DFT results

Compound; System; Method; Remark; ⁶⁷Zn NMR quadrupolar coupling parameter C_Q [MHz]; Quadrupole asymmetry parameter η
amorphous indium-zinc oxide (1:2 In:Zn); "Zn atom (bonded to 5 O; to 4 O without the defect; 2.52 Å from the defect) at interstitial H (charge -1; as a hydroxyl; nearest metals Zn at 2.4 Å, Zn at 2.5 Å, In at 2.9 Å, Zn at 3.0 Å and In at 3.1 Å)"; DFT (r2SCAN); "such values missed their lab check; a learned potential made the glass; it may ionize in a larger cell; metals trap two of the electrons, and in HSE06 such forms are almost never as stable as charge +1; includes a lasting rearrangement of the glass"; 20.2; 0.48
amorphous gallium-zinc oxide (1:1 Ga:Zn); "Zn atom (neighbours O at 1.83 and 2.01 Å; H at 1.54 Å; nearest metal Ga at 3.03 Å; 1.54 Å from the defect) at an O vacancy holding one H (charge +1; as H on metal; the missing O was bonded to 1 Ga and 3 Zn; nearest metals Zn at 2.0 Å, Zn at 2.0 Å, Ga at 2.1 Å, Zn at 2.1 Å and Ga at 3.2 Å)"; DFT (r2SCAN); "such values missed their lab check; a learned potential made the glass"; 50.3; 0.78